In2Ga2PAs3 (P-4m2) / DFT-HSE06 / calculated widest gap near the Fermi level 0.958 eV / calculated gap between filled and empty levels 0.958 eV
MoI3 (molybdenum triiodide) (Pmmn), Br atom occupying an I lattice site (BrI) (site 2 of 4), site fraction 1/24 / r2SCAN+rVV10 / lattice constant a 6.502 Å / lattice constant b 12.34 Å / lattice constant c 7.124 Å / mean distance from the doped site to its 2 nearest neighbours 2.639 Å / change in volume per atom -0.578 %
CaPdGe (P21/c) / DFT (LDA) / density of states within about 0.4 eV of the Fermi level 0.399 states/eV per atom
Mn4AlC2As(11-20) (P-6m2), 5.8-Å-thick slab / DFT-HSE06 (remark: doubtful: it includes the strain energy of another functional's geometry) / surface energy 1.43 J/m²
Hf4S5Se3 (P3m1), neutral S vacancy (site 1 of 5), 36-atom cell, from the pure elements / rVV10 / formation energy 4.20 eV
4H-silicon carbide, Ni atom occupying a Si lattice site (NiSi) (site 1 of 2), with 6.25% nickel / r2SCAN50 / calculated gap between filled and empty levels 0.000 eV
Ti4FeNi (Cmmm) / DFT (LDA) / density of states within about 0.2 eV of the Fermi level 1.112 states/eV per atom
ZrNb3Al2C2 (P3m1), (11-20) surface, 6.3 Å film / DFT-r2SCAN / density of states within about 0.2 eV of the Fermi level 0.630 states/eV per atom
Sc2RuGeSi(010) (C2/m), 8.1-Å-thick slab / DFT-HSE06 / density of states within about 0.2 eV of the Fermi level 0.630 states/eV per atom
Hf4NbS10 (C2/m), P atom occupying a S lattice site (PS) (site 3 of 5), site fraction 1/30 / r2SCAN+D3(BJ) (remark: doubtful: the cells may differ in a second way, such as a distortion that only some of them made, so their differences needn't come from the stated change) / substitution energy 1.68 eV
LiAlS2 (lithium aluminum disulfide) (I-42d) / DFT-HSE06 / hole mass (harmonic mean over directions) 0.709 m_e
In5S7 (C2/m) / DFT-r2SCAN / density of states within about 0.4 eV of the Fermi level 0.146 states/eV per atom
Zn3Al5 (R-3m) / MACE-MPA-0 (machine-learned potential) / formation energy 0.02 eV per atom
Sn2NiF6 (P-3), sheet, 2 layers / LDA+U / magnetic moment 0.22 μB per atom
Nb2W, (001) film, about 10 Å thick, with Mo for the outermost Nb / DFT-PBEsol / work function 3.96 eV
Ta2Co (I4/mcm), Pd atom occupying a Co lattice site (PdCo), site fraction 1/8 / DFT-HSE06 (remark: doubtful: the average over energy may be far from the value at the Fermi level itself, and can even change the other way) / density of states within about 0.4 eV of the Fermi level 0.643 states/eV per atom